First-principles data

1. orthorhombic LiCu$_{2}$AgO$_{4}$ in Pmm2, orthorhombic: r2SCAN meta-GGA volume 11.2 Å³/atom
2. tetragonal Pt$_{5}$Pd in P4/mmm, tetragonal: MACE-MPA-0 (machine-learned potential) volume 15.6 Å³/atom
3. tetragonal RaAgPoF in P4/nmm, tetragonal: N12 volume 27.0 Å³/atom
4. tetragonal Ca$_{3}$Pd$_{2}$Ag in P4/mmm, tetragonal: r2SCAN+SOC volume 22.7 Å³/atom
5. tetragonal Mg$_{2}$LaInSi in I4mm, tetragonal: DFT (PBEsol) volume 23.3 Å³/atom
6. monoclinic Mg$_{5}$HfAu$_{6}$ in C2/m, monoclinic: DFT (PBEsol) volume 17.7 Å³/atom
7. trigonal BaMgInGa$_{3}$ in P3m1, trigonal: r2SCAN meta-GGA volume 24.6 Å³/atom
8. tetragonal Ti$_{2}$PtSi$_{2}$ in P4/mbm, tetragonal: r2SCAN meta-GGA volume 14.7 Å³/atom